First-principles data

Crystal, System, Theory, d_min(F_ads-Pt_surf) [Å]
adsorbed F₂ on bare Pt(111), "coverage 0.94 per nm², reacted: split into 2 × F (on Pt), 1 F-F bond opened", vdW-DF2, 2.00